Calculations on the point defect N_S in monoclinic Cu2 Ge1 S1 Se2 (#8) (on 1 of 6 sublattice sites) with r2SCAN yield an energy of substitution of 1.41 eV.
Calculations on the point defect Si_Sb in monoclinic I1 Po1 Sb1 (#12) (on 1 of 12 sublattice sites) with r2SCAN+D3(BJ)+SOC (remark: doubtful: it includes the strain energy of another functional's geometry) yield an energy of substitution of 1.18 eV.
Calculations on Sn substituting for Ti in TiSi2 (P3212) (1 in 9) with vdW-DF-cx (remark: doubtful: it includes the strain energy of another functional's geometry) yield an energy of substitution of 3.92 eV.
With PBEsol, we obtain for the point defect Cl_Se in a sheet of Mo2 S1 Se1 Te2 (on 1 of 6 sublattice sites) (remark: doubtful) an energy of substitution of 0.81 eV.
Calculations on the point defect Mo_Ta in tetragonal Pt2 Ru1 Ta1 (#123) (on 1 of 8 sublattice sites) with HSE06 yield an energy of substitution of 2.43 eV.
With PBEsol, we obtain for the point defect As_Sn (4-fold site) in orthorhombic Ga1 La2 Rh4 Sn3 (#21) (on 1 of 9 sublattice sites) an energy of substitution of -0.87 eV.
Calculations on a vanadium atom occupying a cobalt lattice site in B20 cobalt monosilicide (#198) (on 1 of 16 sublattice sites) with SevenNet-l3i5 (machine-learned potential) yield an energy of substitution of 0.63 eV.
With r2SCAN, we obtain for the point defect In_Ge in hexagonal Fe5 Ge3 (#193) (on 1 of 12 sublattice sites) (remark: doubtful) an energy of substitution of 0.00 eV.
With r2SCAN-L, we obtain for Ir substituting for Co in CoPdGe4 (R-3m) (1 in 4) (remark: doubtful: it includes the strain energy of another functional's geometry) an energy of substitution of -0.27 eV.
With r2SCAN, we obtain for the point defect Sb_Bi in trigonal Bi1 Pt2 Te3 (#164) (on 1 of 6 sublattice sites) an energy of substitution of -0.08 eV.
Calculations on the point defect W_Nb in rhombohedral Mg4 N8 Nb3 Zr1 (#166) (on 1 of 6 sublattice sites) with SG4 (remark: doubtful: it includes the strain energy of another functional's geometry) yield an energy of substitution of 1.79 eV.
Calculations on the point defect Mn_Pd in tetragonal Ni6 Pd1 Pt2 (#136) (on 1 of 4 sublattice sites) with PET-OMat-S (machine-learned potential) yield an energy of substitution of -0.63 eV.